DFT results

We ran the study of a defect (r2SCAN, against HSE06's band edges) on interstitial Be in c-zirconium(IV) nitride (I-43d) and found that its energy of formation of the defect with the Fermi energy at the gap centre, in the growth limit that favours it is 2.99 eV and its formation energy of the interstitial with the Fermi level at midgap, referenced to the pure element is 0.95 eV.
We ran the study of a defect (r2SCAN, against HSE06's band edges) on an As-for-O substitution in Cu4Mo5O17 (P-1) and found that its energy of formation of the defect with the Fermi energy at the gap centre, in the growth limit that favours it is 3.44 eV.